Calculated properties

CsNaHgTe₂(100) surface in I-4m2, 4.8 Å slab / HISS+SOC / ionization potential: 4.54 eV